Simulation summary

- alpha-Ga2O3 (R-3c, rhombohedral), substitutional N on the O site, charge -1: r2SCAN + T-matrix (remark: not checked against measurements; the defect's scattering is probably a little low; a charged defect's resonance can depend on the cell's size) lowest resonant phonon-scattering frequency (sharp or broad, from the scattering phase shifts) 4.2 THz
- 4H-SiC (P63mc), interstitial Cl, 4H polytype, charge +1: HSE06 (partly with r2SCAN force constants) + T-matrix (remark: not checked against measurements; the defect's scattering is probably a little low; a charged defect's resonance can depend on the cell's size) lowest resonant phonon-scattering frequency (sharp or broad, from the scattering phase shifts) 4.8 THz
- diamond cubic Si (Fd-3m), interstitial B, charge +1: PBEsol (partly with r2SCAN force constants) + T-matrix (remark: not checked against measurements; from a small supercell, whose images affect the defect strongly) lowest resonant phonon-scattering frequency (sharp or broad, from the scattering phase shifts) 6.3 THz
- B1 MgO, substitutional Rh on the Mg site, charge +1: r2SCAN + T-matrix (remark: not checked against measurements; the defect's scattering is probably a little low; a charged defect's resonance can depend on the cell's size) lowest resonant phonon-scattering frequency (sharp or broad, from the scattering phase shifts) 14 THz
- alpha-GaN, substitutional Bi on the Ga site, neutral: HSE06 (partly with r2SCAN force constants) + T-matrix (remark: not checked against measurements) lowest resonant phonon-scattering frequency (sharp or broad, from the scattering phase shifts) 2.0 THz
- bixbyite In2O3 (Ia-3), interstitial Fe, charge +2, 4 unpaired electrons: r2SCAN + T-matrix (remark: not checked against measurements; the defect's scattering is probably a little low; a charged defect's resonance can depend on the cell's size; leaves out scattering by the defect's spin or reorientation; rough, as an atom is too loosely held to be harmonic) lowest resonant phonon-scattering frequency (sharp or broad, from the scattering phase shifts) 0.82 THz
- α-Al2O3, substitutional Ga on the Al site, charge -2, Ga relaxed off the site: PBEsol (partly with r2SCAN force constants) + T-matrix (remark: not checked against measurements; the defect's scattering is probably a little low; a charged defect's resonance can depend on the cell's size) lowest resonant phonon-scattering frequency (sharp or broad, from the scattering phase shifts) 3.1 THz
- diamond (C), W at a substitutional site, neutral, 2 unpaired electrons: r2SCAN + T-matrix (remark: not checked against measurements; leaves out scattering by the defect's spin or reorientation) lowest resonant phonon-scattering frequency (sharp or broad, from the scattering phase shifts) 4.5 THz
- diamond-cubic Ge, Y at a substitutional site, charge -1, Y relaxed off the site: PBEsol (partly with r2SCAN force constants) + T-matrix (remark: not checked against measurements; from a small supercell, whose images affect the defect strongly; the host's gap nearly or wholly closes in this functional; rough, as an atom is too loosely held to be harmonic; rough, as it relaxed to another structure than r2SCAN's; that move may be an artifact of one k-point; rough, as its distortion may be an artifact of one k-point) lowest resonant phonon-scattering frequency (sharp or broad, from the scattering phase shifts) 0.86 THz